With r²SCAN, we obtain for YAl2N3 (Cmc21) (carriers: electrons, level: amset, length: 16, thickness: 5, oxide: 1, gates: 2, supply: 0.7, off: -8) a subthreshold swing (SS) of the n-channel transistor of 73 mV per decade, a NMOS DIBL of 74 mV/V, an electron drift mobility along the source–drain axis of 112 cm² V⁻¹ s⁻¹ and an electron–polar-phonon scattering rate in the channel of 28.2 per ps.